[HSE06+BSE] GeF4 [I-43m], at 1 GPa: median optical transition energy = 13.03 eV
[PET-MAD-S 1.6+D3(BJ) (machine-learned potential)] ZrSPo [Pnma, no. 62]: volume per atom = 28.0 A^3/atom
[r2SCAN] Ru3Co2Rh3 [Pmm2, no. 25], at 2.5 GPa: magnetic moment = 0.56 μ_B/atom
[r2SCAN] CdZnPbO4 [P2/m]: ⟨d⟩ from the Pb site to its 6 NNs = 2.178 Å
[r2SCAN] BaSrGeAs2 [P21], +0.75% biaxial strain in the (001) plane: volume per atom = 30.3 A^3/atom
[r2SCAN+SOC] ZrTi2MoZn2 [Cmmm, no. 65], uniaxial strain ∥ [001]: +1.5%: volume per atom = 16.6 A^3/atom
[r2SCAN] In5N2PAs2 [R3m, no. 160]: formation enthalpy = -0.07 eV per atom
[PBEsol] Na2SnTe3 [Cmc21, no. 36]: volume per atom = 38.3 A^3/atom
[optB86b-vdW] Ta6CrOsRu4 [Immm, no. 71], at 6 GPa: near-Fermi-level density of states (DOS, window half-width ≈ 0.4 eV) = 0.893 states/eV per atom
[r2SCAN] Sc6CrIr5 [Immm, no. 71], at 1.5 GPa: volume per atom = 16.8 A^3/atom
[PET-OMat-S (machine-learned potential)] Nb6V7 [R-3m, no. 166]: lowest zone-centre optic mode frequency (negative when imaginary) = 91.36 cm-1
[r2SCAN+D3(BJ)] C11H8BrN3O [P-1, no. 2], at 4 GPa: directional harmonic mean hole mass ⟨1/m_h*⟩⁻¹ = 1.700 m_0
[PET-OMat-S (machine-learned potential)] Cd2Hg4S5Se [P3m1, no. 156]: modulus of rigidity (Hill average) = 16.24 GPa, E_VRH = 43.82 GPa, elastic tensor component C11 = 71.43 GPa, elastic tensor component C12 = 41.09 GPa, elastic tensor component C13 = 32.27 GPa, elastic tensor component C33 = 82.12 GPa
[AM05] Zn5Al2 [C2/c, no. 15]: near-Fermi-level density of states (DOS, window half-width ≈ 0.4 eV) = 0.290 states/eV per atom
[HSE06+BSE] scheelite-type LuVO4 [I41/a]: R(589 nm) = 15.65 %, n(589 nm) = 2.309
[LDA] NbMoCo [Cm, no. 8], ordered variant in I4mm: near-Fermi-level density of states (DOS, window half-width ≈ 0.4 eV) = 0.973 states/eV per atom